DFT results

MgScRhO4 (space group Imma, No. 74), T = 600 K | r2SCAN | median phonon mean free path for heat conduction: 67 nm | median velocity of the phonons responsible for heat conduction: 3.5 km/s | median τ of heat-carrying phonons: 16 ps